DFT results

Formula, Space group, System, Theory, Remark, Result
non-crystalline In–Ga–Zn oxide with [In]:[Ga]:[Zn] = 5:1:6, -, "O atom (of a hydroxyl; neighbours Zn at 2.04 Å (which has 4 O), Zn at 2.22 Å (5 O), In at 2.52 Å (6 O); H at 0.970 Å; 0.97 Å from the defect) at interstitial H (charge +1; as a hydroxyl; nearest metals Zn at 2.4 Å, Ga at 2.6 Å, Zn at 2.6 Å, Zn at 2.7 Å and In at 2.8 Å), broadening = 1 eV, energy calibrated to expt. ZnO peak", r2SCAN with half a core hole, such values missed their lab check; a learned potential made the glass, onset of the O K-edge absorption (where the cross-section reaches 0.25 Mb) 533.50 eV; centroid of the O K-edge absorption (over 528 to 548 eV) 539.33 eV; peak energy of the O K-edge absorption (the only peak) 537.5 eV
tetragonal (P42/nmc) HfO2 with Y on 12.5% of the cation sites and Mo on 6.25% of the cation sites, -, "stress-free, one quasi-random Hf26Y4Mo2O64 cell", r²SCAN, "not checked against measurements; the tetragonal cell is distorted, and is tetragonal only on average", mean optical permittivity 4.79
amorphous In-Zn mixed oxide with a molar In-to-Zn ratio of 2:1, -, "O atom (neighbours Zn at 1.98 Å (which has 4 O), Zn at 2.00 Å (4 O), Zn at 2.16 Å (4 O), In at 2.20 Å (5 O); 1.61 Å from the defect) at an O vacancy (charge +2; the missing O was bonded to 1 In and 3 Zn; nearest metals Zn at 1.8 Å, Zn at 2.0 Å, In at 2.7 Å, Zn at 2.7 Å and In at 3.3 Å), broadening = 1 eV, energy calibrated to expt. ZnO peak", r2SCAN with half a core hole, not checked against measurements; a learned potential made the glass, peak cross-section of the O K-edge absorption (1st of 2 peaks) 1.25 Mb; peak cross-section of the O K-edge absorption (2nd of 2 peaks) 1.09 Mb
RhCl(CO)2 adsorbed on Si-terminated MnP-type RhSi(011) (axes b < a < c) precovered with 7.6 I per nm², -, 1.58 nm² cell, rev-vdW-DF2, -, net Bader charge on the adsorbate -0.18 e; work function change on adsorption 0.28 eV; highest harmonic wavenumber of the adsorbate 2059 cm-1
reaction Hf(CH3O)(MeCp)2(CH3)* → Hf(cyclo[C(CH2)CHCHCHCH])(CH3O)(MeCp)(CH3)* + H* on Hf/N-terminated HfN(100), -, -, harmonic transition-state theory on optB88-vdW//rev-vdW-DF2, "the same calculation in rev-vdW-DF2 missed its lab check on barriers; an adsorbate's ring lies on the surface, and has nearly left its metal", "log10 of the backward rate constant in s⁻¹ (300 °C, per site at unit coverages) -7.3"
F-doped anatase TiO2 (I41/amd) with 1.56% of the O sites substituted (9.1×10²⁰ cm⁻³), -, "periodically repeated neutral dopants, lattice constants fixed at the undoped r2SCAN values, no SOC", r²SCAN, the same calculation in HSE06 missed its lab check, optical effective mass along c (undoped host with as many electrons in rigid bands) 6.14 m_e; optical effective mass perpendicular to c (undoped host with as many electrons in rigid bands) 0.615 m_e
hydroxylated (001) face of monoclinic-phase HfO2 with bridge-bonded OH at an areal density of 7.6 nm⁻², -, "band of the antisymmetric Hf-O stretch of O bonded to two Hf and Mo (mixed with the antisymmetric Mo-O stretch of O bonded to two Hf and Mo; the higher in wavenumber of 2 such; one mode per cell) at the reacting site after the step O-H* + O-MoO2Cl* → (O)2MoO2* + HCl (earlier: MoO2Cl2 binds at O-H and loses Cl as HCl), cell area 1.1 nm²", PBEsol, not checked against measurements; the product may have lower forms, "infrared intensity (per cell, field normal to the surface) 0.3 km/mol"
clean InP(110) slab, -, "surface In atom (bonded to 3 P, and to N of the adsorbate; 0.2 Å below the adsorbate-free surface's top heavy atom; one of 2 alike) beside reacted Sn(NMe2)4 (split into C6H18N3Sn (on In) and C2H6N (on P)), adsorption density 0.68 nm⁻²", PBEsol ΔSCF on r2SCAN+rVV10 geometries, "its lab check passed, but had no case like this; its calibration, in a metal, may not carry over; other products may be lower", "core-level In 3d5/2 binding energy (from the vacuum level of the adsorbate-free surface, calibrated to one measured line) 449.10 eV"
HfSiO4, I4_1/amd, "Cu atom occupying a Hf lattice site, charge +1, spin 2, about C1 symmetry, nucleus: O with 1 Si at 1.71 Å and 1 Hf at 2.39 Å, 2.45 Å from the atom with the most spin", PBEsol on HSE06 geometries, "a lower, rearranged state exists", isotropic ¹⁷O hyperfine coupling a -8.88 MHz; axial ¹⁷O hyperfine coupling b (A∥ = a + 2b) -18.4 MHz; quadrupole coupling eQVzz/h of ¹⁷O -6.36 MHz; net spin on the atom (in its Voronoi cell) 0.565 electrons
P replacing one Si atom near the interface of the HfO2/Si(001) stack after H addition, -, "0.4 Å below the upper HfO2/Si(001) interface (interface 1), in the Si", r²SCAN, one site in one model; the passivant doesn't stay bonded at the defect; includes a wider rearrangement of the stack; the same calculation in HSE06 missed its lab check, transition level above valence band of Si (+2/0) 0.03 eV
magnesium oxide (MgO), -, "N atom occupying an O lattice site neighboring a Mg vacancy, charge 0, spin 1/2, about Cs symmetry, nucleus: Mg with 5 O at 2.00 to 2.15 Å, 2.55 Å from the atom with the most spin", DD-PBE0 on HSE06 geometries, this charge is never the stable one, quadrupole coupling eQVzz/h of ²⁵Mg 10.9 MHz; net spin on the atom (in its Voronoi cell) 0.006 electrons
4H-SiC, P6_3mc, "Sc atom occupying a C lattice site, 4H, h-site C, charge +3, 2 unpaired electrons, Sc off-site, interstitial-plus-vacancy-like, no free-carrier scattering, direction-averaged", r2SCAN + T-matrix and Boltzmann transport, this method missed its lab check on dopants that give free carriers; the defect's scattering is probably a little low; leaves out scattering by the defect's spin or reorientation, threshold defect concentration (lowering the lattice thermal conductivity at 300 K by 10%) 1.5e+18 cm⁻³; threshold defect concentration (lowering the lattice thermal conductivity at 300 K by 50%) 3.1e+19 cm⁻³
bare β-Ga2O3(010), -, "reaction Ga* + 3 HCl(g) + 2 CH3CN(g) → Ga vacancy holding 3 H + GaCl3(CH3CN)2(g) at a top Ga atom (originally bonded to 3 O), 1.37 nm² cell", RPBE//r2SCAN+rVV10, "not checked against measurements; the surface is metastable, as it has a lower form", overall reaction energy per atom removed -4.47 eV
HBr on clean β-Si3N4(10-10), -, "coverage 0.76 × 10¹⁴ cm⁻², molecular state", r2SCAN+rVV10, "at best metastable, as a reacted form is lower in r2SCAN+rVV10", deformation energy of the surface 0.22 eV; deformation energy of the adsorbate 0.01 eV; interaction energy of the deformed adsorbate and surface -0.93 eV; nonlocal dispersion term of the adsorption energy -0.15 eV; zero-point energy change on adsorption 0.05 eV; highest harmonic wavenumber of the adsorbate 2437 cm-1
rhombohedral Bi2Se3, R-3m, "S on Se's site, on the 3a site with 6 Bi neighbours at a mean 3.07 Å, in the growth that favours it most, with chemical potentials relative to the elements of -0.03 eV for S and 0 eV for Se", r2SCAN+rVV10 with HSE06 band edges, not checked against measurements, formation energy with Fermi level at valence band top (charge 0) 0.04 eV; formation energy with Fermi level in mid gap 0.04 eV
"Ge(100)-2×1 surface saturated with H–Ge–Ge–OH dimers, all oriented the same way within a row", -, "Si atom (in SiH4, which has no bond to the surface; bonded to 4 H) of reacted Si2H6 (split into H3OSi (with OH from the slab, on Ge) and H4Si (with no bond to the surface)), adsorption density 0.78 nm⁻²", HSE06 ΔSCF on r2SCAN+rVV10 geometries, "its lab check passed, but had no case like this; other products may be lower", "core-level Si 2p3/2 binding energy (from the vacuum level of the adsorbate-free surface, calibrated to one measured line) 105.43 eV"